PbSiF6(102) slab in P4_2/mcm by r2SCAN+rVV10 → ionisation energy 9.3 eV
zircon LuVO4(100) slab by r²SCAN → ionisation energy 7.7 eV
TbBiO3(0001) slab in R-3 by r²SCAN (remark: 4f levels left out) → ionisation energy 4.1 eV
LaTiO2N in Ima2, (010) surface by r²SCAN → ionisation energy 5.1 eV
Ba3Bi3TaO12(10-10) slab in R-3m by r²SCAN → ionisation energy 4.5 eV
MgAl2Te4(0001) slab in R-3m by r2SCAN+rVV10 → ionisation energy 4.7 eV
TiNb4V3O10 in C2/c, (001) surface by r2SCAN+U → ionisation energy 2.8 eV
ordered In0.2Al0.8Sb(210) slab in I-4 by r2SCAN+rVV10 → ionisation energy 5.0 eV
LiNiSbO4(010) slab in Pmc2_1 by r2SCAN+U → ionisation energy 6.7 eV
DyBi2O4Cl(001) slab in P4/mmm by r²SCAN (remark: 4f levels left out) → ionisation energy 6.9 eV
BaTeO3(11-20) slab in R3m by r²SCAN → ionisation energy 4.0 eV
Rb2Mo3O10 in C2/c, (110) surface by r²SCAN → ionisation energy 7.1 eV